First-principles data

Ca2NiAsN in P4/mmm; r2SCAN meta-GGA; states at the Fermi level per eV per atom of its element (Ca 3d): 0.11; states at the Fermi level per eV per atom of its element (Ni 3d): 0.78; states at the Fermi level per eV per atom of its element (As 4s): 0.011; states at the Fermi level per eV per atom of its element (As 4p): 0.50; states at the Fermi level per eV per atom of its element (N 2p): 0.42